{"compound": "Ni2AlP", "space_group": "P21/c", "system": "(010) surface, 13.6 Å film", "method": "LDA", "vacuum work function [eV]": 4.79}
{"compound": "SrZn2Al2(100)", "space_group": "I4/mmm", "system": "6.3 Å film", "method": "PBEsol", "vacuum work function [eV]": 3.65}
{"compound": "Y4CS3(100)", "space_group": "I4/mmm", "system": "13.4 Å film", "method": "PBEsol", "vacuum work function [eV]": 2.56}
{"compound": "Y3AlSe2", "system": "(001) surface slab, about 13 Å thick (on the ordered crystal's own axes)", "method": "HSE06", "remark": "doubtful", "vacuum work function [eV]": 2.63}
{"compound": "V3Ru(001)", "space_group": "Cmcm", "system": "4.2 Å film", "method": "PBEsol", "vacuum work function [eV]": 4.61}
{"compound": "Ba7Sr4Ca", "system": "(10-10) surface slab, about 12 Å thick (on the ordered crystal's own axes), with Eu for the outermost Ba", "method": "PBEsol", "remark": "doubtful: the cells may differ in a second way, such as a distortion that only some of them made, so their differences needn't come from the stated change", "vacuum work function [eV]": 2.66}
{"compound": "Ca3La4", "system": "(101) surface slab, about 11 Å thick ({771} on the underlying cubic axes), with Sr for the outermost Ca", "method": "r2SCAN", "vacuum work function [eV]": 2.76}
{"compound": "Nb2CSTe", "space_group": "P3m1", "system": "atomically thin sheet, 2 layers", "method": "HSE06+D3(BJ)", "remark": "doubtful", "vacuum work function [eV]": 5.76}
{"compound": "BaSrCu2Si2", "system": "(11-20) surface slab, about 8 Å thick, with La for the outermost Ba", "method": "PBEsol", "vacuum work function [eV]": 3.50}
{"compound": "VAgAl2(110)", "space_group": "P4/mmm", "system": "5.8 Å film", "method": "r2SCAN+D3(BJ)-ATM", "remark": "doubtful", "vacuum work function [eV]": 4.27}
{"compound": "La2RhSn4(110)", "space_group": "Amm2", "system": "4.8 Å film", "method": "HSE12s", "vacuum work function [eV]": 3.45}
{"compound": "Ti5NbZn6(001)", "space_group": "Immm", "system": "5.9 Å film", "method": "PBEsol", "vacuum work function [eV]": 3.94}
{"compound": "Zr2ZnIn", "system": "(100) surface slab, about 11 Å thick ({110} on the underlying tetragonal axes), with Cd for the outermost In", "method": "HSE03", "vacuum work function [eV]": 3.88}
{"compound": "CuPtSb(001)", "space_group": "Cmce", "system": "9.7 Å film", "method": "r2SCAN", "vacuum work function [eV]": 4.74}
{"compound": "Au6Ag2Ge(010)", "space_group": "Cmmm", "system": "14.1 Å film", "method": "PBEsol", "vacuum work function [eV]": 5.07}
{"compound": "CrAl4(001)", "space_group": "I4/m", "system": "10.3 Å film", "method": "LDA", "remark": "doubtful", "vacuum work function [eV]": 4.44}
{"compound": "Nb2WMo", "system": "(110) surface slab, about 9 Å thick", "method": "LDA", "vacuum work function [eV]": 4.76}
{"compound": "MoNi2(001)", "space_group": "I4/mmm", "system": "10.7 Å film", "method": "vdW-DF3-opt1", "vacuum work function [eV]": 4.51}
{"compound": "CaIrO3", "space_group": "R-3", "system": "(0001) surface, 9.7 Å film", "method": "optB88-vdW", "vacuum work function [eV]": 4.98}
{"compound": "Sr5Si4", "system": "(010) surface slab, about 7 Å thick, with Ca for the outermost Sr", "method": "HSE06", "remark": "doubtful: this k-mesh is coarse for a metal", "vacuum work function [eV]": 3.37}
{"compound": "VCu2", "system": "(101) surface slab, about 10 Å thick ({331} on the underlying cubic axes), with Ni for the outermost Cu", "method": "r2SCAN", "vacuum work function [eV]": 4.48}
{"compound": "VSn2", "system": "(0001) surface slab, about 7 Å thick, with Ge for the outermost Sn", "method": "HSE06", "remark": "doubtful: the run may have ended in a false, metastable or unconverged electronic or spin state", "vacuum work function [eV]": 4.70}
{"compound": "LaCuIn2", "space_group": "Cmcm", "system": "(110) surface, 8.3 Å film", "method": "HSE06", "vacuum work function [eV]": 4.04}
{"compound": "CoMoAs2(10-10)", "space_group": "P63/mmc", "system": "11.8 Å film", "method": "PBEsol", "vacuum work function [eV]": 4.82}
{"compound": "CaNi4Sb2(101)", "space_group": "I4/mcm", "system": "13.5 Å film", "method": "r2SCAN+rVV10", "vacuum work function [eV]": 3.98}
{"compound": "TaSn2S4Se2", "system": "atomically thin sheet", "method": "HSE06", "vacuum work function [eV]": 5.45}
{"compound": "Ti3Cu2Ga(101)", "space_group": "P4/mmm", "system": "10.8 Å film", "method": "PBEsol", "vacuum work function [eV]": 4.11}
{"compound": "LaPt3Sb(100)", "space_group": "I4mm", "system": "8.3 Å film", "method": "r2SCAN", "vacuum work function [eV]": 3.90}
{"compound": "LaFe2AlO6", "space_group": "Imm2", "system": "(100) surface, 8.4 Å film", "method": "PBEsol", "vacuum work function [eV]": 5.44}
{"compound": "CuTiGe(11-20)", "space_group": "P63mc", "system": "8.1 Å film", "method": "r2SCAN", "vacuum work function [eV]": 4.52}
{"compound": "Ir2Si", "space_group": "Pnma", "system": "(001) surface, 11.5 Å film", "method": "HSE06", "vacuum work function [eV]": 5.06}
{"compound": "Ti4Ru(10-10)", "space_group": "R-3m", "system": "8.9 Å film", "method": "r2SCAN+D3(BJ)", "vacuum work function [eV]": 3.44}